According to DD-RSH-CAM, interstitial P in Ga7AlAs8 (space group F-43m) (an ordered alloy) has a distance between P and its nearest neighbor Ga in the +1 charge state of 2.23 angstrom, a distance between P and its nearest neighbor As in the 0 charge state of 2.29 angstrom and a distance between P and its nearest neighbor Ga in the -1 charge state of 2.25 angstrom.